At the MACE-MPA-0 (machine-learned potential) level, orthorhombic Ti₂AlAs (Imm2) shows a shear modulus (Hill average) of 48.87 GPa, a Young's modulus (Hill average) of 131.1 GPa, a Poisson's ratio (Hill average) of 0.341, a longitudinal speed of sound in a polycrystal of 6.371 km/s, a transverse speed of sound in a polycrystal of 3.131 km/s and an elastic Debye temperature of 411.5 K.

According to GGA-PBE, cubic V₆AlSb (Pm3̄) has a lattice constant a of 4.876 Å.

At the DFT-LDA level, a nanosheet of rhombohedral ordered In₀.₅Ga₀.₅Se (R3m) (1-layer slab) (remark: doubtful) shows an electron affinity of 4.55 eV.

According to GGA-PBEsol, the (0001) facet of quartz (SiO₂) (P3₂21) (9.2-Å-thick slab) has an ionization potential of 8.42 eV. Experimentally, SiO2 (amorphous) has an ionisation energy of 9.4 eV.

According to GGA-PBEsol, Al2PAs (Pm) has a volume of 21.6 Å³/atom.

According to SevenNet-0 (machine-learned potential), B substituting for Sn in rutile SnO2 (P42/mnm) (1 in 8) has a substitution energy of 1.66 eV.

According to GGA-PBE, ZrHfO4 (I-4m2) has a calculated band gap of 4.06 eV.

At the DFT-LDA level, I substituting for S (site 1 of 2) in a sheet of Sn3S5Se (20% I) shows a calculated widest gap near the Fermi level of 1.097 eV and a calculated gap between filled and empty levels of 0.000 eV.

At the GGA-PBEsol level, tetragonal AgNiIn₄ (I422) shows a volume of 19.8 Å³/atom.

At the optB86b-vdW level, a (001)-oriented cubic CdO surface (Fm3̄m) (18.8-Å-thick slab) (remark: doubtful: it includes the strain energy of another functional's geometry) shows a surface energy of 0.82 J/m2. Experimentally, CdO (Fm-3m) has a mean surface energy of 0.5 J/m² (rough surface enthalpy from heat of dissolution of powder, heat of solution calorimetry).

According to GGA-PBE, KAg3Se2 (C2/m) (remark: doubtful: it includes the strain energy of another functional's geometry) has a formation energy of -0.41 eV/atom.

According to GGA-PBE, AlGaP2 (P-4m2) has a volume of 20.9 Å³/atom.

At the PET-MAD-S 1.6 (machine-learned potential) level, a (101)-oriented ε-TiH₂ surface (10.2-Å-thick slab) shows a surface energy of 1.12 J/m2.

At the GGA-PBE level, cuprostibite (Cu₂Sb) ((001) biaxial strain, ε∥ = -1.5%) shows a lattice constant a of 3.972 Å and a lattice constant c of 6.237 Å. In the lab, unstrained Cu2Sb (tetragonal, P4/nmm) shows a = 4, c = 6.092 Å.

According to r²SCAN0, the point defect Gaᵢ⁰ in monoclinic ordered In₀.₂Ga₀.₆Al₀.₂As (Cm) (cell size N_atoms = 30) (remark: doubtful) has a net spin moment of the cell of 0.000 μB and a largest spin moment on one atom of 0.000 μB.

At the GGA-PBEsol level, Sc2AlN3 (Cmc21) shows a hole mass (harmonic mean over directions) of 0.409 m_e, a shear modulus (Hill average) of 70.98 GPa and a Young's modulus (Hill average) of 186.9 GPa.

At the GGA-PBEsol level, the point defect As_Te in cubic K₄SnTe₄ (P4̄3m) (As doping level: 12.5%) shows a lattice constant a of 7.104 Å, a mean distance from the doped site to its nearest neighbour of 2.571 Å and a change in volume per atom of -1.439 %.

According to PET-OMat-S (machine-learned potential), monoclinic ordered Ga₀.₅Al₀.₅As₀.₅Sb₀.₅ (Cm) has a formation energy of -0.25 eV/atom.

According to DFT-LDA, a sheet of Si3H (with Cl for the outermost H) has an ionization potential of 5.85 eV.

At the GGA-PBEsol level, a neutral Y vacancy (site 1 of 3) in Y3GaAlN5 (Cm) (30-atom cell) (remark: doubtful: the moment doesn't fit the electron count, so bands are partly filled on this k-mesh) shows a net spin moment of the cell of 1.603 μB and a largest spin moment on one atom of 0.153 μB.

At the PBEsol+D3(BJ) level, monoclinic In₂Al₃GaN₆ (Cm) shows an electron effective mass of 0.19 m_e.

At the GGA-PBEsol level, the (100) surface of MgSiO3 (C2/m) (10.3 Å film) shows an electron affinity of 3.34 eV.

According to GGA-PBE, orthorhombic Pd₂PbGe (Pmn2₁) has a density of states within about 0.4 eV of the Fermi level of 0.312 states/eV per atom.

According to GGA-PBE, trigonal ordered Mg₀.₅Zn₀.₅S₀.₅Se₀.₅ (P3m1) has a lattice constant a of 4.034 Å and a lattice constant c of 19.91 Å.